Simulation summary

Formula  Symmetry  Case  Functional  Remark  Result
germanium(IV) nitride (Ge3N4)  P6_3/m  β-Si3N4 type, pure shear stress on the (0001) plane in the [-12-10] direction  r²SCAN  -  lowest zone-center optical phonon frequency at 24.5% shear strain (negative if imaginary) 2.71 THz
titanium monoaluminide (TiAl)  P4/mmm  L1_0, shear on (001) along [100] with the remaining stress components relaxed to zero  r²SCAN  run without spin, though a magnetic state lies lower at the highest stress  minimum phonon frequency over q-points commensurate with a small supercell at a shear strain of 14% (excluding acoustic modes at Γ, imaginary given as negative) 1.30 THz; minimum phonon frequency over q-points commensurate with a small supercell at a shear strain of 17.5% (excluding acoustic modes at Γ, imaginary given as negative) 0.81 THz
CdSe  F-43m  in tension along [111], other stresses relaxed  r²SCAN  -  lowest phonon frequency at 15% tensile strain (small-supercell wavevectors, translational modes excluded, negative if imaginary) 0.97 THz
GaSb  F-43m  in tension along [211], other stresses relaxed  r²SCAN  -  lowest phonon frequency at 17.5% tensile strain (small-supercell wavevectors, translational modes excluded, negative if imaginary) 1.54 THz